Calculated properties

* Mn-doped 4H-SiC (P6₃mc, 3.0×10²¹ cm⁻³, 6.25% of Si sites substituted), dopants: neutral and periodic, site: quasi-cubic, neighbors: 4 C, lattice: undoped r2SCAN, site symmetry: 3m, SOC: off: LAK on r²SCAN geometries (remark: not checked against measurements; another form is close in energy, and other methods may prefer it) calculated mean energy of the second-lowest majority-spin impurity band in the gap (above the valence band edge) 1.82 eV, calculated bottom of the second-lowest majority-spin impurity band in the gap (above the valence band edge) 1.33 eV, calculated top of the second-lowest majority-spin impurity band in the gap (above the valence band edge) 2.31 eV, filling of the second-lowest majority-spin impurity band in the gap 6 %, share on Mn of the second-lowest majority-spin impurity band in the gap 50 %, share on Mn's neighbors of the second-lowest majority-spin impurity band in the gap 30 %